Computed values

| Crystal | Space group | Case | Method | Remark | Ballistic conductance per width [G₀/nm] | Ballistic conductance per cross-sectional area [×10¹⁵ S/m²] | Ratio to the bulk's ballistic conductance per area | Ratio to the bulk's conductivity (at the same constant relaxation time) |
|---|---|---|---|---|---|---|---|---|
| Al3Os2 | I4/mmm | suspended (101)-oriented film, 0.36 nm in thickness,, 6 atomic planes thick, aluminum outermost on each side, initially 0.59 Å from the aluminum plane beneath, conduction along [1-1-1] at 300 K | PBEsol on rescaled r2SCAN geometries | not checked against measurements | 1.31 | 0.279 | 0.900 | 0.517 |